First-principles data

r²SCAN+rVV10 gives regular Si-O bond near the a-HfO2/a-SiO2 interface (1.3 Å into the amorphous SiO2 from interface 1, total charge 0, reaction: among the atoms of Si-O + HCl, a step that breaks Cl-H and forms O-H and Si-Cl) (remark: one path at one site in one model; not checked against measurements) a reaction energy ΔEr (EFS − EIS) of 2.55 eV.

HISS predicts that a Ga dangling bond back-bonded to three N atoms near the interface of SiO2 on the polar faces of GaN (0.7 Å into the GaN from interface 1, the Ga face, (0001), of GaN against SiO2, total charge 0, reaction: Ga-H → bare Ga + H on a nearby anion) (remark: one path at one site in one model; not checked against measurements) has a reaction energy ΔEr (EFS − EIS) of 2.05 eV.